| Compound | Space group | System | Theory | Remark | Result | experiment |
|---|---|---|---|---|---|---|
| Pb2HgSeTe2 | I4/mmm | - | r2SCAN meta-GGA | - | formation energy -0.35 eV per atom | - |
| Cu1 Ge1 O5 Sn1 | C2/c, No. 15 | lattice fixed to that of CdSnGeO5 | DFT-LDA | - | magnetic moment per atom 0.12 μ_B/atom | - |
| O4 U1 Y1 | P4/mmm, No. 123 | (001) plane strained biaxially by +2.4% | PBEsol+U+SOC | doubtful | D(E) averaged from about 0.2 eV below to about 0.2 eV above EF 0.205 states/eV per atom | - |
| Cu3AgO4 | P2 | - | r2SCAN meta-GGA | - | formation energy -0.56 eV per atom | - |
| Cs1 Fe1 H6 Mg1 Rb1 | P3m1, No. 156 | - | r2SCAN meta-GGA | - | formation energy -0.29 eV per atom | - |
| ordered Sn0.5Ge1.5C3 | I-4m2, No. 119 | - | TPSS | - | formation energy 0.86 eV per atom | - |
| LiAu2F6 | P321 | - | r2SCAN meta-GGA | - | computed band gap 0.00 eV | - |
| BaSrCdP2 | Cmc21 | - | r2SCAN meta-GGA | - | computed band gap 1.26 eV | - |
| Rh1 Sc1 Sn1 | Pnma, No. 62 | - | MACE-MPA-0 (machine-learned potential) | - | lowest optical phonon frequency at Γ (imaginary shown as negative) 52.07 cm-1 | - |
| Au3 Cu3 Pt2 | P2/m, No. 10 | P2/m ordering, 67% unlike pairs | DFT (PBEsol) | - | mean atomic volume 14.6 Å³ per atom | - |
| Cu1 N1 S1 Si1 | R3m, No. 160 | - | DFT (PBEsol) | - | D(E) averaged from about 0.2 eV below to about 0.2 eV above EF 0.150 states/eV per atom | - |
| Cd3 V1 | Pm-3m, No. 221 | -1.5% [110] uniaxial strain, lateral dimensions fixed | MACE-MPA-0 (machine-learned potential) | not the ground state | strain-induced change in total energy 1.486 meV per atom; uniaxial stress (tension positive) -1.654 GPa | - |
| gray As | - | at 0.5 GPa | r²SCAN+D3(BJ) | doubtful | unit-cell parameter c 10.48 Å | As (α (A7), R-3m) at ambient pressure: a = 3.76, c = 10.55 Å (hexagonal axes) |
| Ag1 Lu1 Mo2 O8 | P-3m1, No. 164 | at 20 GPa | r²SCAN+SOC | - | mean atomic volume 13.3 Å³ per atom | - |
| Al1 Ga1 Ir1 Ni1 | F-43m, No. 216 | - | PBEsol+DMFT | - | highest long-lived on-site d-electron moment in the paramagnetic (PM) phase 0.103 μB; largest instantaneous d-shell moment m_inst 0.973 μB; quasiparticle mass enhancement factor m*/mb 1.179 | - |
| Hf6NiBi2 | P-62m | - | DFT (PBEsol) | - | D(E) averaged from about 0.2 eV below to about 0.2 eV above EF 0.606 states/eV per atom | - |
| Mg1 O3 Zn2 | P3m1, No. 156 | +2.4% [11-20] uniaxial strain, lateral dimensions fixed | DFT (PBEsol) | doubtful | orientationally averaged electronic relative permittivity εr,∞ 4.307; orientationally averaged refractive index in the long-wavelength limit 2.075 | - |
| MnFe5GeGa | Amm2 | +1.5% uniaxial strain along [010] | rMS-RPBEl | - | D(E) averaged from about 0.2 eV below to about 0.2 eV above EF 0.715 states/eV per atom; spin polarization near the Fermi level 13.52 %; largest local magnetic moment (spin contribution) 2.301 μB | - |
| ordered In0.4Ga0.6P | Cm, No. 8 | uniaxially strained by +1.2% along [010] | HSE06 hybrid DFT | - | mean atomic volume 22.5 Å³ per atom | - |
| MnCo5Ga6 | Cmmm | on the lattice of MnCo5Al6 | r2SCAN meta-GGA | - | magnetic moment per atom 0.53 μ_B/atom | - |
| Al1 Ba1 F1 O4 Sr2 | I4/mcm, No. 140 | (110) plane strained biaxially by -2.4% | HSE06 hybrid DFT | - | computed band gap 6.07 eV | - |
| Nb1 Ni1 Pd1 | Pmmn, No. 59 | - | rMS-RPBEl | - | D(E) averaged from about 0.4 eV below to about 0.4 eV above EF 0.692 states/eV per atom | - |
| Ca1 Ge1 O8 S2 | R-3m, No. 166 | - | MACE-MPA-0 (machine-learned potential) | - | lowest optical phonon frequency at Γ (imaginary shown as negative) -134.8 cm-1 | - |
| Mg1 Mo1 N2 | P63/mmc, No. 194 | +3% (0001) biaxial strain, out-of-plane dimension fixed | DFT (PBEsol) | without LO-TO splitting | highest-frequency Γ mode without LO–TO splitting 735 cm-1 | - |